Computed values

LDA gives an ultrathin sheet of ScGe2SbS5 (P3m1, No. 156) (1 layer) (remark: doubtful) an electron affinity of 5.79 eV.
PW91 predicts that the cubic K2PtBr6(1 1 1) surface (12.2 Å film) has an electron affinity of 5.06 eV.
HSE06@PBE gives an ultrathin sheet of Ga2TeSe (remark: doubtful) an electron affinity of 3.45 eV.
PBEsol gives the orthorhombic CaTiO3(0 0 1) surface (10.7 Å film) an electron affinity of 3.43 eV.
rev-vdW-DF2 predicts that an ultrathin sheet of LiNH2O3 (P2_1/c, No. 14) (2 layers) has an electron affinity of 3.38 eV.
r²SCAN+rVV10 predicts that the Li3PS4(1 0 0) surface (I-42m, No. 121) (13.9 Å film) has an electron affinity of 3.51 eV.
rev-vdW-DF2 predicts that an ultrathin sheet of PbSe (Cmcm, No. 63) (3 layers) has an electron affinity of 3.67 eV. When PbSe (Fm-3m) is measured, the electron affinity is 4.2 eV.
HSE06 gives the Al3PAs2(11-20) surface (P3m1, No. 156) (8.0 Å film) an electron affinity of 4.04 eV.
r²SCAN+D3(BJ) gives a sheet of MoSSe (Cm) (3 layers) (remark: doubtful) an electron affinity of 4.30 eV.
PBEsol gives the CSi7(11-20) surface (P3m1, No. 156) (9.1 Å film) an electron affinity of 4.52 eV.
PBE+D3(BJ) predicts that an ultrathin sheet of Hf2N2ClBr (R3m, No. 160) (1 layer) (remark: doubtful) has an electron affinity of 4.11 eV.
LDA gives a sheet of 1T-HfSe2 (P-3m1) (4 layers) an electron affinity of 5.36 eV.
PBE+D3(BJ) gives the InGa2Al2Sb5(11-20) surface (R3m, No. 160) (4.4 Å film) an electron affinity of 3.74 eV.
r²SCAN predicts that the CuPt-ordered Ga2PAs(11-20) surface (8.0 Å film) has an electron affinity of 4.11 eV.
PBE predicts that the TiO2(0 0 1) surface (Pnma, No. 62) (18.0 Å film) has an electron affinity of 3.89 eV. In experiments on TiO2 (rutile, P42/mnm), the electron affinity is 3.9 eV (approximate).
PBEsol0 predicts that a sheet of BiSc3Se2Te4 (remark: doubtful) has an electron affinity of 4.71 eV.